Computed values

r2SCAN run on rock-salt lead(II) telluride (space group Fm3̄m), Pt_Pb center, 1 in 16 (remark: doubtful) finished: net spin moment of the cell = 0.500 μB, largest spin moment on one atom = 0.149 μB